Simulation summary

Q: What does binary-encounter-Bethe (BEB) theory on G0W0 levels//ωB97X-D3(BJ) give for gaseous AlCl3(NMe3) (name: trichloro(trimethylamine)aluminium) (remark: not checked against measurements)?
A: The electron energy at the peak of the ionization cross section is 70 eV.

Q: What does binary-encounter-Bethe (BEB) theory on G0W0 levels//ωB97X-D3(BJ) give for gaseous Ga(C5Me5) (name: (pentamethylcyclopentadienyl)gallium) (remark: not checked against measurements)?
A: The electron energy at the peak of the ionization cross section is 70 eV.

Q: What does binary-encounter-Bethe (BEB) theory on G0W0 levels//ωB97X-D3(BJ) give for gaseous CHFClI (name: chlorofluoroiodomethane) (remark: not checked against measurements)?
A: The electron energy at the peak of the ionization cross section is 70 eV.

Task: estimate the binary-encounter-Bethe (BEB) theory on G0W0 levels//ωB97X-D3(BJ) result for gaseous Ge(hmds)2 (name: bis(bis(trimethylsilyl)amido)germanium) (remark: not checked against measurements).
Answer: electron energy at the peak of the ionization cross section 68 eV